Computed values

Task: estimate the transition-state theory on r2SCAN+rVV10 (no better than guessing on published processes) result for the initial uptake of WCl5 after the inhibitor (dimethylamino)trimethylsilane (100 Pa; a full layer wherever it stays) on bare W(110) vs. a-SiO$_2$ (4.1 OH/nm²) (precursor partial pressure 10 Pa) (remark: this method missed its lab check on sticking probabilities; first steps on ideal surfaces, not a film's selectivity; one patch of a glass that a learned potential made; the slab has a lower form; this approach missed its lab check on selectivity; uptake on W(110) may be too high).
Answer: log10 of the uptake selectivity for W(110) over SiO$_2$ (ratio of rates) at 250 °C 18.3